Calculated properties

rev-vdW-DF2 predicts that an interstitial S atom beneath the Nb(110) surface (S: 1.6 at./nm², strongest-binding site ≤ 2.15 Å deep) (remark: a host atom moved far off its site) has a lowest of the three S normal-mode frequencies in a rigid host of 281 cm-1, a vibrational wavenumber of S in the frozen host (intermediate mode of three) of 290 cm-1 and a highest of the three vibrational frequencies of S (host atoms fixed) of 428 cm-1.